An O atom (bonded to 2 In and 1 Zn; 3.57 Å from the defect) at interstitial H (charge -1; as a hydroxyl; nearest metals Ga at 2.4 Å, In at 2.6 Å, In at 2.7 Å, Ga at 2.7 Å and Ga at 2.9 Å) in amorphous InGaZnO4 of low density (5.53 g/cm³) was studied in r²SCAN (remark: not checked against measurements; a learned potential made the glass; metals trap two of the electrons, and in HSE06 such forms are almost never as stable as charge +1; without the cell's charged background, about 0.2 eV higher per unit of positive charge; with the core hole its sign may differ), where its initial-state chemical shift of the O 1s binding energy from its mean in the defect-free film equals -0.66 eV and its O 1s binding energy shift in the initial-state approximation, relative to the same atom without the defect equals -0.06 eV.